Simulation summary

crystal & space group & system & functional & remark & result \\
\hline
reaction Ru(EtCp)(dmpd)* → Ru(dmpd)* + (EtCp)* on Ru(10-15) precovered with 11.8 H per nm² & - & 1.69 nm² cell, dmpd: 2,4-dimethylpentadienyl & optB88-vdW//rev-vdW-DF2 & the same calculation in rev-vdW-DF2 missed its lab check on clean surfaces' barriers; the barrier may be far too high, as the path may not begin at the reactant's lowest pose; DFT didn't follow the whole path & E$_a$ from the adsorbed reactant 1.70 eV; transition-state energy relative to the gas-phase reactant -1.07 eV \\
RuSi & Pm-3m, no. 221 & vacancy-assisted vanadium migration, substituting for Si, as a complex with a vacant Si site & RPBE on r2SCAN geometries & the same calculation in r2SCAN missed its lab check; the lone guest isn't fully relaxed; a moment differs between the k-meshes & diffusion activation energy at constant vacancy concentration 3.42 eV \\
monoclinic HfO2 & P21/c & Ti on Hf's site next to interstitial N, net spin 0 μB at charge -1 and 1 μB at charge -2, in a metastable form at charge -1 & DD-r2SCAN & one charge is never the lowest (negative U) & transition level ε(1-/2-) measured from the VBM 4.34 eV; transition level ε(1-/2-) measured down from the CBM 2.24 eV \\
Ge4Se3S & P-1 & Pd on Ge's site, an ordered alloy, on the 2i site with 1 S + 2 Se neighbours at a mean 2.53 Å & hybrid DFT (HSE06) & - & most positive stable charge state 0.00 e; lowest stable charge state q -2 e \\
a-Ga$_2$O$_3$ & - & O atom (bonded to 3 Ga at 1.89 to 1.97 Å), melt-quench model no. 6, without defects & DFT (r2SCAN) & such values missed their lab check; a learned potential made the glass & ¹⁷O NMR quadrupolar coupling parameter C_Q 4.67 MHz; asymmetry parameter η of the electric field gradient tensor 0.34 \\
Au & Fm-3m & Bi on Au's site & RPBE on r2SCAN geometries & not checked against measurements & Bi defect formation energy (reference: elemental bulk Bi) 0.53 eV \\
an N dangling bond (backed by two Si) with O in place of the N near the interface of Si2N2O on Si(001) & - & 3.2 Å into the amorphous Si2N2O from interface 2 & hybrid DFT (HSE06) & one site in one model; shallow levels aren't counted & charge state stable for all Fermi levels in the Si band gap 0.00 e \\
TiN(001)/m-ZrO$_2$(010)/TiN(001) (+5.5 O/nm²) & - & La on Ti's site (0.6 Å outside the electrode's outer plane; nearest its centre are La at 0.0 Å, O at 2.2 Å and N at 2.3 Å) in a stack & PBEsol on r2SCAN geometries & atoms' shifts narrowly missed their lab check; one small model of the interface & defect-induced initial-state Ti 2p binding-energy shift for one atom 3.4 Å from the defect center (lower-valued of 2 site types at that distance) -0.09 eV; defect-induced Ti 2p BE shift without final-state effects (one atom 3.4 Å from the defect center, higher signed value of the 2 site types there) 0.00 eV; initial-state shift in the 1s binding energy of one oxygen atom caused by the defect centered 3.4 Å away -0.13 eV \\